With DFT-r2SCAN, we obtain for a dilute As solute in Hf2BN (Cmcm) a ΔH_sol(As on N site) of 0.60 eV, a ΔH_sol(As on N site) at saturation of 3.00 eV and a volume change per As atom substituting for N of 17.1 Å³.

With DFT-r2SCAN, we obtain for dilute-limit As incorporation in Mo1 N2 Ti1 (No. 59) a ΔH_sol(As on N site) of 4.79 eV, a ΔH_sol(As on N site) at saturation of 5.50 eV and a volume change per As atom substituting for N of 14.0 Å³.

Calculations on dilute-limit As incorporation in ditungsten trinitride (No. 8) with DFT-r2SCAN yield a ΔH_sol(As on N site) of 2.09 eV, a ΔH_sol(As on N site) at saturation of 2.20 eV and a volume change per As atom substituting for N of 7.1 Å³.